DFT results

1. TiSi (titanium monosilicide) (space group Pnma), (010)-oriented surface, axes: 6.5 × 3.6 × 5.0 Å: r2SCAN+rVV10//rev-vdW-DF2 (remark: not checked against measurements) work function φ 4.04 eV
2. a 5-atom W cluster on monolayer 1T-HfS2, unreacted with the surface: DFT-PBEsol (remark: the same calculation in r2SCAN+rVV10 missed its lab check; rests on an intact structure that is metastable against reacting with the surface; the flat form isn't level) energy of the heaped or upright form less the flat-lying form -2.35 eV
3. CaF2 (space group Fm-3m), interstitial C, in the growth that favours it most, with chemical potentials relative to the elements of 0 eV for C: r2SCAN with HSE06 band edges (remark: a lower state may be missing; not checked against measurements) defect formation energy at the valence band maximum (q = +2) -0.23 eV, defect formation energy at the valence band maximum (q = +1) 3.10 eV, defect formation energy at the valence band maximum (q = 0) 7.71 eV, defect formation energy at the valence band maximum (q = -1) 14.45 eV, defect formation energy at the valence band maximum (q = -2) 21.69 eV, formation energy with the Fermi level at midgap 7.71 eV
4. amorphous phase of In-Ga-Zn-O with 3:1:2 cation stoichiometry, In atom (bonded to 6 O; 3.95 Å from the defect) at an O vacancy holding one H (charge +1; as H on metal; the missing O was bonded to 2 In, 1 Ga and 1 Zn; nearest metals In at 2.0 Å, In at 2.2 Å, Ga at 2.3 Å, Zn at 2.9 Å and Ga at 3.3 Å): HSE06 on r2SCAN geometries (remark: such values missed their lab check, which had only other elements; a learned potential made the glass) ¹¹⁵In nuclear quadrupole coupling constant (C_Q) 246 MHz
5. [SiF₄(OH)₂]²⁻ anion in water, octahedrally coordinated, singlet spin state: B3LYP-D4/C-PCM with 12 explicit outer waters ⟨d(Si–F)⟩ 1.726 Å, d_avg(Si–OH) 1.768 Å, H-bond count with outer waters (solute as donor) 1, number of hydrogen bonds accepted from outer-sphere water molecules 7
6. methylated a-SiO₂ (SiOCH model) with 2.8 Si-CH₃ and 1.4 OH per nm², reaction O-H* + Ru(dmpd)2 → O-Ru(dmpd)* + Hdmpd (Ru(dmpd)2 = bis(2,4-dimethylpentadienyl)ruthenium) at a full inhibitor layer of acetic acid (bound by AcOH + OH* → C2H3O2* + H2O; 0.7 per nm²), in-plane cell area 1.45 nm²: rev-vdW-DF2//r2SCAN+rVV10 (remark: not checked against measurements; a higher saddle may lie on the way; from a constrained structure, not a true saddle; one patch of a glass that a learned potential made; the slab may have a lower form; the true top may be higher) transition-state energy relative to the separated reactants 2.06 eV, barrier height measured from the adsorbed state 2.62 eV, increase in TS energy caused by the inhibitor, relative to the uninhibited surface, each at its best site 1.55 eV
7. the gas-phase reaction AsH2(vinyl) → AsH + C2H4: transition-state theory on ωB97M-V//PBE0-D3(BJ) (remark: not checked against measurements; spin-contaminated; the products need a change of spin) log10 k_uni (s⁻¹) in the high-pressure limit at 200 °C -7.0, log10 k_uni (s⁻¹) in the high-pressure limit at 300 °C -3.4, log10 k_uni (s⁻¹) in the high-pressure limit at 400 °C -0.9
8. SiH₂OC(CF₃)(CHC(CF₃)(O)) on Ir(211): rev-vdW-DF2 (remark: a pose with a barely broken bond is lower; some starts fell apart, so it may be short-lived) longest Si–H bond in the adsorbed species 1.50 Å, longest C–F bond in the adsorbed species 1.37 Å
9. sublimation 1/2 In2(C7H17N2O)2(Me)4(s) → InC9H23N2O(g) (C7H17N2O has SMILES CN(C)CC([O-])CN(C)C), molecular crystal, space group P-1, 1 formula unit per primitive cell, an ordered model of a disordered crystal: rev-vdW-DF2 (remark: this method missed its lab check on differences between like compounds; probably too high, as the crystal has no thermal expansion or disorder; a very soft mode may overstate the entropy and pressure) molar entropy of sublimation at T = 298 K and p = 1 bar 242 J/(mol K)
10. B3 C4 Lu4 (space group P1̄), r2SCAN-optimized geometry with lattice parameters a < b < c: LAK + Boltzmann transport with a constant mean free path (remark: the same calculation in r2SCAN missed its lab check; the mean Hall coefficient's sign depends on the scattering that is assumed; so anisotropic that a polycrystal's value can lie far from the mean) orientationally averaged weak-field ordinary Hall coefficient at 295 K -0.097 ×10⁻¹⁰ m³/C
11. aqueous Si-Si bond oxidation reaction SiH(OH)₂-SiH₃ + H₂O₂ (cluster model of silicon), 3 extra explicit H2O, [etchant] = 1 M, multistep oxidation pathway: B3LYP-D4/C-PCM (remark: this method missed its lab check) Gibbs free energy increase at 25 °C between the two points that define the ωB97M-V barrier 82.5 kJ mol⁻¹
12. Lu1 Os2 Si2 (space group I4/mmm), (101) single crystal, in-plane transport perpendicular to [010], fully diffuse surface scattering (p = 0): r2SCAN + a Boltzmann size-effect model (remark: not checked against measurements; its bulk resistivity comes from a calculation that missed its lab check) square-wire resistivity at 295 K and 5 nm linewidth 35.6 μΩ·cm, square-wire resistivity at 295 K and 10 nm linewidth 26.8 μΩ·cm, square-wire resistivity at 295 K and 20 nm linewidth 22.3 μΩ·cm
13. gaseous tBu, name: tert-butyl radical: B2GP-PLYP-D3(BJ)//ωB97X-D3(BJ) adiabatic ionisation potential (AIP) 6.71 eV
14. a free-standing (110) film of 10 cation layers cut from rock salt (Fm-3m) GaN, bare: LDA on r2SCAN+rVV10 geometries (remark: not checked against measurements; it may have no barrier to the lower form; only metastable) E_surf (mean of both faces) 2.10 J/m^2, energy difference ΔE relative to the bulk P63mc wurtzite polymorph 1202.7 meV per cation, absolute vacuum-level difference between the two surfaces 0.00 eV
15. bare (001) face of TiSi₂ in the C54 structure (Strukturbericht notation), reaction Hf(NMe2)4 → C8H23HfN4* + H* (by C-H scission; Hf(NMe2)4 = tetrakis(dimethylamido)hafnium) at a full inhibitor layer of acetylacetone (enol) (bound by Hacac → C5H7O2* + H*; 2.6 per nm²), A = 1.57 nm², P = 10 Pa: transition-state theory on optB88-vdW//r2SCAN+rVV10 (remark: not checked against measurements; other bonds change too; the slab has a lower form; with estimated vibrations) log10 of the net rate per site in s⁻¹ at 150 °C, ignoring competing reactions -18.3, log10 of the net rate per site in s⁻¹ at 250 °C, ignoring competing reactions -16.2, log10 of the net rate per site in s⁻¹ at 350 °C, ignoring competing reactions -14.7
16. TiO₂ (anatase), film orientation: (101), biaxial strain: -3%, space group: C2/m, axes: ideal anatase cell: DFT (LDA) (remark: the same calculation in PBEsol on the r2SCAN+rVV10 structure missed its lab check) aa component of the electronic dielectric tensor 6.51, optical dielectric constant along the b axis 7.09, cc component of the high-frequency dielectric tensor ε∞ 6.16